Computed values

Within LDA, CuAu-ordered InGaSb2 (P-4m2) is found to have an energy of mixing from GaSb and InSb in the F-43m structure of 14.18 meV/atom.